At the PET-OMAD-S (machine-learned potential) level, Y2ScInN4 (space group R-3m, #166) (remark: without LO-TO splitting) shows a highest phonon wavenumber at q = 0 (without LO–TO splitting) of 591 cm⁻¹.

According to r2SCAN+rVV10, an ultrathin sheet of graphite (C) (space group P6_3/mmc, #194) (2 layers) (remark: without LO-TO splitting) has a highest phonon wavenumber at q = 0 (without LO–TO splitting) of 1600 cm⁻¹.

At the PBE level, Fe2CoCu (space group Pmmm, #47) (remark: without LO-TO splitting) shows a highest phonon wavenumber at q = 0 (without LO–TO splitting) of 271 cm⁻¹.

At the PBE level, Ru3Cu (space group P-6m2, #187) (remark: without LO-TO splitting) shows a highest phonon wavenumber at q = 0 (without LO–TO splitting) of 279 cm⁻¹.

At the PET-OMat-S (machine-learned potential) level, ordered PdGe0.5Si0.5 (space group Pmn2_1, #31) (remark: without LO-TO splitting) shows a highest phonon wavenumber at q = 0 (without LO–TO splitting) of 348 cm⁻¹.

At the MACE-MPA-0 (machine-learned potential) level, ordered GaAs0.2Sb0.8 (space group I-4, #82) (remark: without LO-TO splitting) shows a highest phonon wavenumber at q = 0 (without LO–TO splitting) of 221 cm⁻¹.

At the PET-OMat-S (machine-learned potential) level, MgPt2Al (space group P2_1, #4) (remark: without LO-TO splitting) shows a highest phonon wavenumber at q = 0 (without LO–TO splitting) of 341 cm⁻¹.

According to MACE-MPA-0 (machine-learned potential), AuCuSn2 (space group Pnnm, #58) (remark: without LO-TO splitting) has a highest phonon wavenumber at q = 0 (without LO–TO splitting) of 189 cm⁻¹.

According to PBEsol, InGa4As4Sb (space group R3m, #160) (remark: without LO-TO splitting) has a highest phonon wavenumber at q = 0 (without LO–TO splitting) of 256 cm⁻¹.

At the MACE-MPA-0 (machine-learned potential) level, TiNiGe2 (space group Pmn2_1, #31) (remark: without LO-TO splitting) shows a highest phonon wavenumber at q = 0 (without LO–TO splitting) of 246 cm⁻¹.

At the MACE-MPA-0 (machine-learned potential) level, ZnSiS3 (space group Cc) (remark: without LO-TO splitting) shows a highest phonon wavenumber at q = 0 (without LO–TO splitting) of 546 cm⁻¹.

According to PET-OMat-S+D3(BJ) (machine-learned potential), TiSiC2 (space group P6_3mc, #186) (remark: without LO-TO splitting) has a highest phonon wavenumber at q = 0 (without LO–TO splitting) of 801 cm⁻¹.

At the PBEsol level, MnFe2Co (space group P3m1, #156) (remark: without LO-TO splitting) shows a highest phonon wavenumber at q = 0 (without LO–TO splitting) of 331 cm⁻¹.

At the SevenNet-0 (machine-learned potential) level, VMo2GeSi5 (space group Cm) (remark: without LO-TO splitting) shows a highest phonon wavenumber at q = 0 (without LO–TO splitting) of 339 cm⁻¹.

According to SevenNet-l3i5 (machine-learned potential), ordered PtGe0.5Si0.5 (space group Pmn2_1, #31) (remark: without LO-TO splitting) has a highest phonon wavenumber at q = 0 (without LO–TO splitting) of 363 cm⁻¹.

According to EAM (force field), AgCuAl3 (space group P3m1) (remark: without LO-TO splitting) has a highest phonon wavenumber at q = 0 (without LO–TO splitting) of 288 cm⁻¹.